First-principles data

TASK on r²SCAN+rVV10 geometries run on polar Pca2_1 HfO₂(001) slab between the (111) faces of two iridium electrodes shorted together, 8-cation-layer monodomain film, abrupt interfaces, face-centered cubic iridium strained to match, cubic fluorite as the polarization reference (remark: not checked against measurements; the electrode is strained by up to 6.4%) finished: internal electric field along the film normal (positive along the polarization) = 0.5 MV/cm
transition-state theory on ωB97M-V//r²SCAN+rVV10 run on amorphous SiO₂ surface with a Si-CH₃ density of 4.1 nm⁻², reaction Mo(CO)6 → Mo(CO)5* + CO, surface cell area 1.45 nm², p = 10 Pa (remark: not checked against measurements; may include the release of crowding strain; one patch of a glass that a learned potential made; the slab may have a lower form) finished: log10 k in s⁻¹ for the product desorption step at 250 °C = 13.0
r²SCAN ΔSCF on r²SCAN+rVV10 geometries run on bare C54-phase TiSi₂(001), F atom (bonded to C; one of 2 alike) of intact adsorbed CHF3, coverage 0.64 × 10¹⁴ cm⁻² (remark: not checked against measurements; the thin slab distorts; the surface is metastable, as it has a lower form) finished: F 1s XPS chemical shift referenced to F bonded to C in the free CHF₃ molecule after addition of the adsorbate-free surface's work function = -1.22 eV, F 1s BE shift, initial-state part (adsorbate-free surface WF added, reference: F bonded to C in gas-phase CHF₃) = 0.68 eV, final-state relaxation contribution to the F 1s chemical shift from fluorine bonded to carbon in the free CHF₃ molecule, vacuum-referenced by adding the adsorbate-free surface's work function = -1.90 eV
HSE06+D3(BJ)//r²SCAN+rVV10 run on adsorbed tungsten cluster of 6 atoms on single-layer WS₂, no reaction with the surface (remark: the same calculation in r2SCAN+rVV10 missed its lab check) finished: energy of the heaped or upright form less the flat-lying form = -2.88 eV
r²SCAN ΔSCF run on a-InGaZnO₄ (cooling rate 3 K/ps), In atom (with a share of the trapped electrons; neighbours O at 2.11, 2.12, 2.22 and 2.41 Å; nearest metal In at 2.88 Å; 4.34 Å from the defect) at interstitial H (charge -1; as a hydroxyl; nearest metals Ga at 2.5 Å, Zn at 2.5 Å, In at 2.6 Å, In at 2.6 Å and Zn at 3.3 Å) (remark: not checked against measurements; a learned potential made the glass; it may ionize in a larger cell; metals trap two of the electrons, and in HSE06 such forms are almost never as stable as charge +1; without the cell's charged background, about 0.2 eV higher per unit of positive charge) finished: In 3d core-level binding energy shift relative to the In average in the defect-free film = -0.93 eV
B3LYP-D4/C-PCM run on second intermediate in the aqueous cleavage of the Ge-O bond of Ge(OH)3-OGe(OH)3 (a cluster model of GeO2) by acetic acid, 3 further explicit waters, etchant at 1 mol/L, associative path; at this point: adduct finished: Ge–O distance to the leaving group = 2.020 Å
r²SCAN+rVV10 run on clean α-Al₂O₃(0001) slab, C atom (in C2H5; bonded to 2 H and C, and to Al of the surface; one of 2 alike) of reacted AlEt3 (split into C2H5Al (on O) and 2 × C2H5 (on Al)), coverage 0.73 × 10¹⁴ cm⁻² (remark: other products may be lower) finished: smallest bonded C–H distance = 1.09 Å, largest bonded C–H distance = 1.10 Å, internuclear distance of the carbon-carbon bond = 1.54 Å, distance from adsorbate C to the bonded surface Al atom = 1.96 Å, height relative to the topmost heavy atom of the surface before adsorption = 2.5 Å
a collision-limit estimate on ωB97M(2)//PBE0-D3(BJ) run on gas-phase reaction GaH2(NEt2) → GaH2 + NEt2 (remark: not checked against measurements) finished: upper limit of log10 k∞ (k∞ in s⁻¹) at 200 °C = -18.9, upper limit of log10 k∞ (k∞ in s⁻¹) at 300 °C = -12.3, upper limit of log10 k∞ (k∞ in s⁻¹) at 400 °C = -7.8
CCSD(T)//ωB97X-D3(BJ) run on gas-phase dissociative ionization e⁻ + n-C5H12 → CH3CH2CH2CH2CH2 + H⁺ + 2 e⁻, parent molecule: pentane finished: thermochemical threshold E_th(0 K) = 17.90 eV
ωB97X-D3(BJ) run on gaseous Pt(N(CH3)2)(MeCp)(CH3)2 finished: dipole moment = 2.86 D
ωB97X-D3(BJ) run on gaseous RuO2(NH2O)(OH) finished: dipole moment = 3.83 D
HSE06 (partly with r²SCAN force constants) + T-matrix and Boltzmann transport run on 3C-carborundum (space group F4̄3m, #216), Cr replacing Si, charge +2, defect conc. 1E20 cm-3, w/o free-carrier scattering (remark: the same calculation in r2SCAN missed its lab check on dopants that give free carriers; the defect's scattering is probably a little low; may not be converged in the phonon mesh; from a small supercell, whose images affect the defect strongly) finished: drop in κ_lat at room temperature = 46 %, extra thermal resistivity at room temperature = 1.6 m K/kW
PBEsol run on a 6-atom Au cluster on Pt(111), lowest form found, unreacted with the surface (remark: the same calculation in r2SCAN+rVV10 missed its lab check; a larger cell may hold a lower, longer shape) finished: E_b/n relative to isolated adatoms (positive = attractive) = 0.34 eV, adatom detachment energy (one atom, final state an isolated adatom) = 0.52 eV, per-atom energy with the bulk metal as zero = 0.17 eV, average binding energy per atom of the supported cluster, free-atom reference (positive = bound) = 3.56 eV, E_4 + E_2 − E_N (adsorbed clusters, N the total number of atoms) = 0.79 eV, E_3 + E_3 − E_N (adsorbed clusters, N the total number of atoms) = 0.85 eV
r²SCAN+rVV10 on rescaled rev-vdW-DF2 geometries run on inward diffusion of B at the ferromagnetic Co(0001) surface, 2.1 B atoms per nm², from the lowest-energy adsorption site to the lowest-energy subsurface site at depth ≤ 2.15 Å (remark: not checked against measurements) finished: overall classical barrier height (ZPE excluded) = 1.66 eV
r²SCAN+rVV10 run on pristine MgO(100), surface Mg atom (bonded to 5 O, and to N of the adsorbate; level with the adsorbate-free surface's top heavy atom) beside intact adsorbed trisilylamine, coverage 0.71 × 10¹⁴ cm⁻² (remark: at best metastable, as a reacted form is lower) finished: smallest bonded Mg–O distance = 2.01 Å, largest bonded Mg–O distance = 2.24 Å, distance from surface Mg to the bonded N atom of the adsorbate = 2.43 Å
r²SCAN+rVV10 run on single W adatom on a pseudomorphic Pd monolayer on W(110) (remark: the added element's arrangement is assumed) finished: nearest-neighbor Pd distance at the lowest-energy site = 2.39 Å, h_ad at the global-minimum site (zero at the clean surface's outermost atom) = 1.54 Å, Bader charge at the most stable site = 0.65 e, magnitude of the adatom's Hirshfeld magnetic moment (spin only) at the lowest-energy site = 1.60 μB
a mean-field microkinetic model on rev-vdW-DF2 (worse than guessing on published processes) run on thermal ALD of RhAl on Al/Rh-terminated RhAl(110) from RhF6, then Al(CH3)3, then H2, doses: 10 Pa for 2 s then 100 Pa for 10 s then 100 Pa for 10 s, with 5 s purges (remark: this model missed its lab check; saturation is unsure, as dense layers rebuild the surface; rests on which adsorbates are assumed to crowd each other; the precursor may go on decomposing, so the real window may end far lower; the film may be impure; by-products leave only because the model's crowding weakens their binding; a dose's limit may be the assumed depth at some temperatures; near this end, the cycles swing, perhaps falsely, and their mean is taken) finished: minimum temperature of the ALD window, scanned from 50 to 400 °C = 350 °C
rev-vdW-DF2//r²SCAN+rVV10 run on initially bare Si(111), with adatoms and rest atoms (2×2), after adsorbing 2.6 H per nm², 1.53 nm² cell (remark: a rebuilt layer, which a real surface needn't reach; r2SCAN+rVV10 missed its lab check on level shifts) finished: E_vac(modified) − E_vac(unmodified), each relative to the potential deep in the slab = -0.18 eV
PBEsol ΔSCF on r²SCAN+rVV10 geometries run on clean CoSi₂(111) surface with Si–Co–Si trilayer termination, C atom (bonded to 3 H and N; one of 4 alike) of intact adsorbed Zr(NEtMe)4, coverage 0.91 × 10¹⁴ cm⁻² (remark: its lab check passed, but had no case like this) finished: C 1s XPS peak position on a Fermi-referenced binding-energy scale calibrated with one measured line = 285.38 eV
ωB97M-V//r²SCAN+rVV10 run on amorphous Ta₂O₅ surface with an OH density of 4.7 nm⁻², reaction O-H* + HfCl4 → O-HfCl3* + HCl at a full inhibitor layer of butylphosphonic acid (bound by BuPO3H2 + OH* → PC4H10O3* + H2O; 4.7 per nm²), less one molecule per cell,, 1.27 nm² of surface per supercell (remark: not checked against measurements; one patch of a glass that a learned potential made; the reference layer relaxed to a lower form; the slab has a lower form) finished: ΔE, separated reactants → separated products = 0.35 eV
rev-vdW-DF2 run on Mo(NH₂)Cl* + H* → Mo(NH₂)* + HCl* on the Mo/N-terminated β-Mo₂N(001) surface (remark: this method missed its lab check; the program warned about an electronic state; the saddle is only one stage's, and another may be higher; DFT didn't follow the whole path) finished: E_TS − E_IS, with the reactants adsorbed separately as the initial state = 2.98 eV
DD-RSH-CAM run on monoclinic tungstia (space group P2₁/c, #14), As replacing O, 4e Wyckoff site, 2 W neighbours, mean distance 1.91 Å (remark: this charge state isn't settled) finished: As–O nearest-neighbour bond length for charge +5 = 1.80 Å, arsenic displacement from the lattice site in the +5 charge state = 2.56 Å
rev-vdW-DF2 run on Ru(EtCp)2 adsorbed on Al-terminated RuAl(100) precovered with 1.2 (EtCp) per nm², 1.61 nm² cell (remark: the search may have missed a lower arrangement of the layer) finished: net Bader charge of the adsorbate = -0.10 e, work-function difference between the surface with and without the adsorbate = -0.16 eV, top harmonic vibrational frequency of the adsorbed species = 3146 cm⁻¹
CCSD(T)//ωB97X-D3(BJ) run on the gas-phase dissociative ionization e⁻ + GeCl3I → GeCl3⁺ + I + 2 e⁻ (remark: not checked against measurements) finished: thermochemical threshold E_th(0 K) = 10.98 eV